DFT results

crystal	symmetry	theory	electron-phonon mass enhancement parameter λ
Ti3Se4S2	P-3m1	linear response in PBEsol	0.39
BaOs2P2	I4/mmm	linear response in r²SCAN	0.27